La2Rh2Sb in Immm
functional: PBEsol+DMFT
computed electronic band gap: 0.00 eV

LaLuCo2Si2 in Imma, +2.4% uniaxial strain along [100]
functional: DFT-HSE06
remark: doubtful
computed electronic band gap: 0.23 eV

As$_{2}$Ga$_{4}$PSb in I-4, No. 82
functional: DFT-r2SCAN
computed electronic band gap: 0.85 eV

Fe$_{2}$InMoN in P4/mmm, No. 123
functional: mBEEF
computed electronic band gap: 0.00 eV

CuS$_{3}$SrY in Cmcm, No. 63
functional: DFT-r2SCAN
computed electronic band gap: 1.56 eV

CuSiTe$_{3}$ in R-3, No. 148
functional: HSE06+D3(BJ)
computed electronic band gap: 0.00 eV

Al$_{2}$Se$_{4}$Te in I4/m, No. 87, -3% uniaxial deformation along [110]
functional: evGW0@r2SCAN
computed electronic band gap: 2.69 eV

Cu$_{2}$LaSc in Fm-3m, No. 225
functional: DFT-PBEsol
computed electronic band gap: 0.00 eV

HfS$_{3}$Te$_{3}$TiZr in P1, No. 1
functional: r2SCAN+rVV10
computed electronic band gap: 0.00 eV

Cd$_{3}$S$_{2}$Te$_{2}$Zn in R3m, No. 160
functional: DD-RSH-CAM
computed electronic band gap: 1.25 eV

Ag2InGaF6 in C2/m, on the lattice of Ag2AuGaF6
functional: B1WC
computed electronic band gap: 1.46 eV

CaF$_{2}$ in P4$_{2}$/mnm, No. 136
functional: B3PW91
computed electronic band gap: 9.30 eV
experimental value: CaF2 (Fm-3m): band gap = 12.1 eV